Calculated properties

crystal, space group, system, theory, remark, result
InAl2P2As, I-4m2, -3.6% uniaxial strain parallel to [110], r²SCAN, -, strain averaged over the two transverse directions 1.265 %
TiNiCuAl, P-6m2, using the ZrNiCuAl cell parameters, LDA (VWN), -, density of electronic states g(E) within roughly 0.2 eV on either side of the Fermi level 0.731 states/eV per atom
AgAl4, I4/mmm, using the CuAl4 cell parameters, WC, -, density of electronic states g(E) within roughly 0.2 eV on either side of the Fermi level 0.309 states/eV per atom
Nb2H, C2/m, -, r²SCAN, -, theoretical density 8.074 g/cm³; mean nearest-neighbour distance 1.934 angstrom; unit-cell edge length a 4.856 angstrom; b-axis length 3.258 angstrom; cell length c 4.893 angstrom; conventional unit cell angle β 96.90 degrees
Na2SrPbCl6, R3, -, DD-r2SCANH, -, computed Eg 6.99 eV
Cd2Hg2SSe3, P3m1, -, GGA-PBEsol, -, G_VRH 14.43 GPa; E_Hill 39.71 GPa; elastic modulus C11 73.65 GPa; elastic modulus C12 46.49 GPa; elastic modulus C13 38.61 GPa; elastic modulus C33 84.69 GPa
GeZr4S3Se7, P3m1, -, r2SCAN+D3(BJ), -, theoretical density 4.984 g/cm³; mean nearest-neighbour distance 2.614 angstrom; unit-cell edge length a 3.711 angstrom; cell length c 30.34 angstrom; mean distance between the germanium site and the 6 closest atoms 2.592 angstrom
In4BiSb3, P-43m, +1.6% uniaxial strain parallel to [001], optB88-vdW, without LO-TO splitting, highest Γ-point phonon frequency 157 cm⁻¹
ScRuNiGa, F-43m, -, r2SCAN+rVV10, -, atomic volume 14.1 A^3/atom
MgCd2Te3, Pm, -, MACE-MPA-0 (machine-learned potential), -, formation energy per atom -0.63 eV per atom
ScPdCoGa, F-43m, -, r²SCAN, not the ground state, magnetization M 0.27 μB/atom
Sc2AsPO6, R3m, -, GGA-PBEsol, -, atomic volume 14.2 A^3/atom
Al6NP5, P3m1, -, rev-vdW-DF2, doubtful: it includes the strain energy of another functional's geometry, formation energy per atom -0.64 eV per atom
Ti2NiAl3, R-3m, -, MS-B86bl, -, density of electronic states g(E) within roughly 0.2 eV on either side of the Fermi level 0.955 states/eV per atom
RhAg2, I4/mmm, -, vdW-DF2, -, density of electronic states g(E) within roughly 0.2 eV on either side of the Fermi level 0.985 states/eV per atom; mean Fermi speed 3.685 10⁵ m/s; spin polarization around the Fermi energy -45.54 %; highest spin moment of any atom 0.673 Bohr magnetons
FeNi2Te4, C2/m, +2% isotropic strain within the (001) plane, r2SCAN+rVV10, -, atomic volume 20.1 A^3/atom
Ba3AlO5, I4/mcm, -, GGA-PBEsol, -, bulk modulus B 78 GPa
Sc3Pt2Mg, P4/mmm, -, r²SCAN, -, computed Eg 0.00 eV
PtF3, R-3c, -, r²SCAN, -, density of electronic states g(E) within roughly 0.4 eV on either side of the Fermi level 0.498 states/eV per atom
Sc2Ge2Se7, C2/m, -, MACE-MPA-0 (machine-learned potential), -, frequency of the lowest Γ-point optical mode (negative values denote imaginary frequencies) -122.1 cm⁻¹
BiNbO4, P2/c, -, r²SCAN, -, formation energy per atom -2.29 eV per atom
V2O5, P-1, +1% uniaxial strain parallel to [100], rVV10, doubtful, unit-cell edge length a 4.325 angstrom; shortest bond length from O to its first coordination sphere 1.599 angstrom
CsBiO2, C2/c, -, GGA-PBEsol, -, formation energy per atom -1.37 eV per atom
Ta2FeCoPt4, Cmmm, -, r²SCAN, -, magnetization M 0.51 μB/atom